First-principles data

Q: What does PET-OMat-S (machine-learned potential) give for FeAl (iron monoaluminide) in Imma (at p = 2 GPa) (remark: doubtful: it relaxed to a cell whose proportions differ from the given one's by over 8%)?
A: The lowest optical phonon frequency at Γ (imaginary shown as negative) is 160.2 cm-1.

Q: What does r²SCAN+D3(BJ) give for V3Se2 in I4/mmm?
A: The lowest optical phonon frequency at Γ (imaginary shown as negative) is 64.16 cm-1.

Q: What does DFT-r2SCAN give for Fe3Co4Ge2 in P-3m1?
A: The lowest optical phonon frequency at Γ (imaginary shown as negative) is 122.6 cm-1.

Task: estimate the DFT-HSE06 result for Ir2Si in P-62m.
Answer: lowest optical phonon frequency at Γ (imaginary shown as negative) -63.87 cm-1

Q: What does DFT-PBEsol give for Nb2VAu2 in I4/mmm?
A: The lowest optical phonon frequency at Γ (imaginary shown as negative) is 92.27 cm-1, the phonon contribution to the basal-plane electrical resistivity at 300 K is 32.07 micro-ohm cm, the c-axis resistivity due to electron-phonon scattering at 300 K is 51.97 micro-ohm cm, the λ is 0.592 and the average distance an electron travels between collisions at 300 K is 3.464 nm.

Task: estimate the DFT-r2SCAN result for Ta4NbW in C2/m (-0.8% biaxial strain in the (010) plane).
Answer: lowest optical phonon frequency at Γ (imaginary shown as negative) 109.5 cm-1

Task: estimate the DFT-HSE06 result for Ir2Cu2Ni in R-3m (keeping the Ir2Cu2Pd lattice).
Answer: lowest optical phonon frequency at Γ (imaginary shown as negative) 61.79 cm-1

Q: What does SG4 give for MgPtAgIn in F-43m?
A: The lowest optical phonon frequency at Γ (imaginary shown as negative) is 86.72 cm-1.

Task: estimate the DFT-r2SCAN result for YInGe2O7 in C2 (ε_biax = +2% in the (001) plane, all other strains zero).
Answer: lowest optical phonon frequency at Γ (imaginary shown as negative) 100.4 cm-1, mean clamped-ion dielectric constant 3.468 and mean long-wavelength refractive index 1.862

Task: estimate the PET-OMAD-S (machine-learned potential) result for TaSi5C6 in P3m1.
Answer: lowest optical phonon frequency at Γ (imaginary shown as negative) 58.09 cm-1

Q: What does optB88-vdW give for SnGeSeTe in P21/m?
A: The lowest optical phonon frequency at Γ (imaginary shown as negative) is 25.52 cm-1.

Task: estimate the DFT-HSE06 result for NbMoN in P4/nmm.
Answer: lowest optical phonon frequency at Γ (imaginary shown as negative) 145.3 cm-1

Task: estimate the PET-MAD-S 1.6 (machine-learned potential) result for Rh2Ni2Mg3In in Fmmm.
Answer: lowest optical phonon frequency at Γ (imaginary shown as negative) 66.28 cm-1

Q: What does BEEF-vdW give for Zr3V2Zn in P4/mmm (remark: not the ground state; doubtful)?
A: The lowest optical phonon frequency at Γ (imaginary shown as negative) is 82.90 cm-1.

Task: estimate the DFT-PBEsol result for Zr4AgCu in P4/mmm.
Answer: lowest optical phonon frequency at Γ (imaginary shown as negative) 79.69 cm-1

Task: estimate the SG4 result for LaSbO4 (lanthanum orthoantimonate) in I41/a.
Answer: lowest optical phonon frequency at Γ (imaginary shown as negative) 70.28 cm-1